Computed values

compound & case & method & remark & lutetium dissolution energy (bixbyite Lu₂O₃ in, monoclinic ZrO₂ out) [eV per Lu] \\
\hline
a free-standing (100) film of 6 cation layers cut from polar orthorhombic (Pca21) ZrO2 & polar axis c, 1×2 cell, bare, doped with 2 Lu for Zr and 1 O vacancy per 51 Å² cell, dopants in the middle layers & one-shot HSE06 on r2SCAN+rVV10 orbitals and geometries & not checked against measurements; the doped film is only metastable; includes a rearrangement of a face & 0.538 \\